Computed values

low-cristobalite SiO₂(101) covered with NH₂ at an areal density of 4.9 nm⁻², Al atom (in AlCl2; bonded to 2 Cl, and to 2 N of the surface) of the adsorbed product of the step N-H* + AlCl3 → N-AlCl2* + HCl, surface coverage 0.61 nm⁻² by HSE06 ΔSCF on r²SCAN+rVV10 geometries (remark: its lab check passed, but had no case like this; one of several forms of this termination; the surface is metastable, as it has a lower form; its calibration, in a metal, may not carry over; the product may have lower forms) → core-level Al 2p3/2 binding energy (from the vacuum level of the adsorbate-free surface, calibrated to one measured line) 78.93 eV
SiMe3Cl adsorbed on diamond(111), with one H on each top C atom, intact molecule, surface coverage 1.14 nm^-2 by ωB97M-V//r²SCAN+rVV10 (remark: not checked against measurements) → adsorption energy (negative if bound) -0.41 eV
gaseous RhS, name: rhodium monosulfide by G0W0@ωB97X-D3(BJ)//ωB97X-D3(BJ) (remark: not checked against measurements) → binding energy of occupied level 1 (counted from the highest, with levels of like energy grouped) 8.1 eV, binding energy of occupied level 2 (counted from the highest, with levels of like energy grouped) 8.5 eV, binding energy of occupied level 3 (counted from the highest, with levels of like energy grouped) 8.7 eV, binding energy of occupied level 4 (counted from the highest, with levels of like energy grouped) 9.3 eV, binding energy of occupied level 5 (counted from the highest, with levels of like energy grouped) 9.8 eV, binding energy of occupied level 6 (counted from the highest, with levels of like energy grouped) 11.0 eV
SiH₄* + F* → SiH₃* + HF* step on Si-terminated MoSi₂(112) (tetragonal phase) at 9.7 nm⁻² F precoverage, 1.24 nm² surface supercell by r²SCAN+rVV10//rev-vdW-DF2 (remark: not checked against measurements; the surface itself rearranges; may include a further rebuilding of the surface) → reaction energy (each species adsorbed separately) 0.66 eV
lone Cr ad-atom on Pd(111) by PBEsol (remark: the same calculation in r2SCAN+rVV10 missed its lab check on barriers) → hopping diffusion barrier in the easiest direction 0.080 eV
outward diffusion of P at the Rh(111) surface, 1.8 P atoms/nm², from its most stable site 2.15 to 4.3 Å deep to that on the surface by r²SCAN+rVV10 + harmonic transition-state theory on rescaled rev-vdW-DF2 geometries and vibrations (remark: not checked against measurements; the slab may have a lower magnetic state; the saddle leads to a state with a displaced host atom) → log10 of the rate constant in s⁻¹ (200 °C) 5.0, log10 of the rate constant in s⁻¹ (300 °C) 6.4, log10 of the rate constant in s⁻¹ (400 °C) 7.4
La- and P-codoped o-HfO₂ (Pca2₁), La at 3.12% and P at 3.12% of the cation sublattice, σ = 0, single SQS configuration, Hf₃₀LaPO₆₄ by r2SCAN (remark: not checked against measurements) → Hill bulk modulus 198 GPa, Hill shear modulus 100 GPa
Zr(OH)₃-OZr(OH)₃ (ZrO₂ cluster model) + F⁻ at TS1 of aqueous Zr-O bond cleavage, 6 further explicit waters, etchant at 1 mol/L, a path on which the metal first binds the new group; at this point: Zr-F forms by B3LYP-D4/C-PCM → Zr-O distance (bond to the leaving group) 2.153 Å, magnitude of the imaginary frequency 73 cm-1, Zr-F distance (forming bond) 2.835 Å, angle between the forming bond and the bond to the leaving group 84 degrees
Al₈SbAs₇ in F4̄3m, Cr incorporated on the Al sublattice, ordered alloy, 16e site, 3 As + 1 Sb neighbours at a mean 2.49 Å by HSE06 (remark: unreliable, as a larger cell changes the relaxation energy greatly; this method missed its lab check on levels) → relaxation energy (hole capture at charge -1) 0.16 eV, mean phonon energy (hole capture at charge -1) 33 meV
clean TiN(100) surface, one impact of a neutral 50 eV Ar atom, normal incidence, on a line 1.08 Å from N at the top and 1.12 Å from Ti 0.2 Å below the top, slab at 0 K, depth measured down from the highest host atom, negative above it by r²SCAN molecular dynamics (remark: one trajectory, not a mean) → distance from the projectile to its nearest atom (at 0.8 fs) 4.07 Å, distance from the projectile to its nearest atom (at 5 fs) 3.44 Å, distance from the projectile to its nearest atom (at 9.2 fs) 2.84 Å, distance from the projectile to its nearest atom (at 13.4 fs) 2.26 Å, distance from the projectile to its nearest atom (at 17.8 fs) 1.79 Å, distance from the projectile to its nearest atom (at 22.9 fs) 1.51 Å
orthorhombic tritantalum pentanitride, Se incorporated on the N sublattice, site 8f (3 Ta, ⟨d⟩ = 2.01 Å), Δμ(Se) = -0.68 eV, Δμ(N) = -1.02 eV by r²SCAN with HSE06 band edges + a hydrogenic model with r²SCAN's band mass (remark: not checked against measurements) → formation energy with Fermi level at valence band top (charge 0) 2.67 eV
a parallel bilayer of MoSi2N4 sliding from AbBcBbA BcCaCcB to AbBcBbA CaAbAaC stacking, under a vertical pressure of 8 GPa, sites lettered from the bottom, anions in capitals by r²SCAN+rVV10 (remark: this method missed its lab check) → width of a shear domain wall (Frenkel-Kontorova model) 4.12 nm